Calculations on a Ga atom (bonded to 4 O at 1.86 to 1.88 Å) in amorphous InGaZnO4 of low density (5.53 g/cm³) (defect-free, quenched sample 2) with r2SCAN with semicore states (remark: such values missed their lab check; a learned potential made the glass) yield a quadrupole coupling C_Q of ⁷¹Ga of -17.7 MHz.
With LAK on r2SCAN geometries, we obtain for a Ga atom (bonded to 5 O; 3.88 Å from the defect) at interstitial H (charge +1; as a hydroxyl; nearest metals Ga at 2.4 Å, Ga at 2.5 Å, Ga at 2.5 Å, Ga at 2.7 Å and Ga at 2.8 Å) in a-Ga2O3 (remark: such values missed their lab check; a learned potential made the glass) a quadrupole coupling C_Q of ⁷¹Ga of -19.2 MHz.